Simulation summary

| crystal | system | theory | remark | isotropic ⁶⁹Ga hyperfine coupling a [MHz] | axial ⁶⁹Ga hyperfine coupling b (A∥ = a + 2b) [MHz] |
|---|---|---|---|---|---|
| gallium(III) nitride (GaN) | pair made of Sc at the Ga position and a Ga vacancy, charge 0, spin 3/2, about Cs symmetry, nucleus: Ga with 4 N at 1.93 to 1.95 Å, 3.89 Å from the atom with the most spin | HSE06 | the isotropic part lacks core polarization | -31.6 | 1.14 |
| β-gallium(III) oxide | pair made of N at the O position and Zn at the Ga position, charge +3, spin 1/2, on the Ga site with 4 O at a mean 1.84 Å and the O site with 3 Ga at a mean 1.91 Å, about Cs symmetry, nucleus: Ga with 6 O at 1.86 to 2.25 Å, 2.62 Å from the atom with the most spin | HSE06 | the isotropic part lacks core polarization | 42.9 | 2.87 |
| gallium(III) arsenide (GaAs) | pair made of B at the Ga position and a Ga antisite on the As site, charge +1, spin 1/2, about Cs symmetry, nucleus: Ga with 1 B at 2.09 Å and 2 Ga at 2.57 Å, part of the defect and with the most spin | HSE06 | probably depends on the cell's size; the isotropic part lacks core polarization | -85.3 | 77.2 |